DFT results

- ordered Mg₀.₈Cd₀.₂O (Immm), (010)-oriented surface, thickness t = 8.8 Å: PBE+D3 (remark: doubtful: it includes the strain energy of another functional's geometry) γ_surf 1.16 J m⁻²
- AgCuAl₂ (Imm2), (100)-oriented surface, thickness t = 8.7 Å: PET-MAD-S 1.6 (machine-learned potential) γ_surf 1.17 J m⁻²
- ordered Ge₀.₅Si₀.₅O₂ (C2), (100)-oriented surface, thickness t = 4.2 Å: PBE γ_surf 0.48 J m⁻²
- ordered W₀.₆Mo₀.₄ (Fmmm), (010)-oriented surface, thickness t = 8.9 Å: EAM (force field) γ_surf 2.40 J m⁻²
- AuBe (P2₁3), (001)-oriented surface, thickness t = 4.7 Å: PET-OMAD-S (machine-learned potential) γ_surf 1.21 J m⁻²
- Y2Ni2SiTe (R3m), (11-20) surface, 6.4 Å film: PBE (remark: doubtful: it includes the strain energy of another functional's geometry) γ_surf 1.20 J m⁻²
- platinum digermanide (Pnnm), (010)-oriented surface, thickness t = 15.5 Å: optB86b-vdW (remark: doubtful: it includes the strain energy of another functional's geometry) γ_surf 1.41 J m⁻²
- ordered In₀.₅Ga₀.₅Bi (P4̄m2), (001)-oriented surface, thickness t = 9.6 Å: vdW-DF-cx (remark: doubtful: it includes the strain energy of another functional's geometry) γ_surf 0.43 J m⁻²
- AuYS₂ (P3m1), (112̄0)-oriented surface, thickness t = 11.0 Å: r2SCAN (remark: doubtful: the cells may differ in a second way, such as a distortion that only some of them made, so their differences needn't come from the stated change) γ_surf 0.14 J m⁻²
- chromium disilicide (P6₄22), (0001)-oriented surface, thickness t = 8.5 Å: PBEsol (remark: doubtful: it includes the strain energy of another functional's geometry) γ_surf 2.15 J m⁻²
- GaAlAsSb (P3m1), (112̄0)-oriented surface, thickness t = 8.4 Å: rSCAN (remark: doubtful: it includes the strain energy of another functional's geometry) γ_surf 0.50 J m⁻²
- TaW₂ (Fmmm), (001)-oriented surface, thickness t = 13.5 Å: MACE-MPA-0 (machine-learned potential) γ_surf 3.38 J m⁻²